Simulation summary

| formula | system | functional | remark | O K-edge absorption onset shift relative to the same atom without the defect [eV] | O K-edge NEXAFS centroid shift referenced to the same atom without the defect [eV] |
|---|---|---|---|---|---|
| amorphous InGaZnO4 | O atom (of a hydroxyl; neighbours Ga at 1.87 Å (which has 4 O), In at 2.21 Å (6 O); H at 0.991 Å; 0.99 Å from the defect) at interstitial H (charge +1; as a hydroxyl; nearest metals Ga at 2.4 Å, Ga at 2.5 Å, In at 2.5 Å, In at 2.6 Å and Zn at 3.3 Å) | r2SCAN with half a core hole | such values missed their lab check; a learned potential made the glass | 2.33 | 1.40 |